La$_2$Cu$_8$AlIn (space group Immm, no. 71) / WC (remark: doubtful: it includes the strain energy of another functional's geometry) / mixing energy relative to LaCu$_4$In and LaCu$_4$Al in the Cmmm structure: 4.756 meV per atom